Calculated properties

When NaTl-type LiZn is calculated with GGA-PBEsol, the electron-phonon mass enhancement parameter λ is 0.401 and the electron MFP at room temperature is 12.41 nm.
We ran PET-OMAD-S (machine-learned potential) on Al6P5N in P31m and found that its cell volume per atom is 18.3 Å³/atom.